First-principles data

| crystal | symmetry | system | theory | surface energy [J/m2] |
|---|---|---|---|---|
| VPd7 | I4/mmm | (100) surface, 5.8 Å film | SevenNet-l3i5 (machine-learned potential) | 1.3 |